Calculated properties

| compound | symmetry | theory | maximum local moment m$_{max}$ [Bohr magnetons] | magnetization [T] |
|---|---|---|---|---|
| Sr5VSb4 | P1 | r2SCAN | 1.90 | 0.01 |